r2SCAN on r2SCAN+rVV10 geometries predicts that a surface W atom (bonded to 10 W, and to F of the adsorbate; level with the adsorbate-free surface's top heavy atom; one of 5 alike) beside reacted SF6 (split into FS (on W) and 5 × F (on W)) on bare W(110) (coverage 0.88 per nm²) (remark: other products may be lower) has a Bader charge of W (ground state) of 0.16 e, a Bader charge of W (with the core hole, counting its charge) of -0.39 e and a range of the initial-state W 4f7/2 shifts over the like atoms (highest less lowest) of 0.14 eV.